Crystal & Method & Remark & Result \\
\hline
Dy₂O₂Te(103) on a Bi₂O₂Te(103) substrate & r²SCAN+rVV10 with HSE06 band edges & 4f levels left out & valence band discontinuity ΔEv (positive if higher in Dy₂O₂Te) -0.19 eV \\
Fd-3m ZnAl2O4(111) on P63/mmc LiNbO2(0001) & r²SCAN+rVV10 with HSE06 band edges & - & valence band discontinuity ΔEv (positive if higher in ZnAl₂O₄) -2.76 eV; conduction band discontinuity ΔEc (positive if higher in ZnAl₂O₄) 0.92 eV \\
F-43m AlAs(110) on P-4m2 AlInP2(100) [zincblende (110)], fit 3 & r²SCAN+rVV10 with HSE06 band edges & this method missed its lab check & valence band discontinuity ΔEv (positive if higher in AlAs) 0.08 eV; conduction band discontinuity ΔEc (positive if higher in AlAs) -0.12 eV \\
MgTa₂O₆(100) on a LaSF(001) substrate & r²SCAN+rVV10 with HSE06 band edges & - & valence band discontinuity ΔEv (positive if higher in MgTa₂O₆) -1.28 eV; conduction band discontinuity ΔEc (positive if higher in MgTa₂O₆) 0.81 eV \\
Li₃P(10-11) on a Sr₄P₂O(110) substrate & r²SCAN+rVV10 with HSE06 band edges & - & valence band discontinuity ΔEv (positive if higher in Li₃P) 0.07 eV; conduction band discontinuity ΔEc (positive if higher in Li₃P) -0.55 eV \\
BAs(111)B on a TiO₂(110) (P4₂/mnm) substrate & r²SCAN+rVV10 with HSE06 band edges & - & valence band discontinuity ΔEv (positive if higher in BAs) 3.13 eV; conduction band discontinuity ΔEc (positive if higher in BAs) 1.51 eV \\
HgCdTe₂(100) [zincblende (110)] on a BeO(11-20) substrate & r²SCAN+rVV10 with HSE06 band edges & - & valence band discontinuity ΔEv (positive if higher in HgCdTe₂) 3.37 eV; conduction band discontinuity ΔEc (positive if higher in HgCdTe₂) -5.80 eV \\
Cmc21 Bi2GeO5(100) on Cmcm Ta3N5(110) & r²SCAN+rVV10 with HSE06 band edges & - & valence band discontinuity ΔEv (positive if higher in Bi₂GeO₅) -1.61 eV \\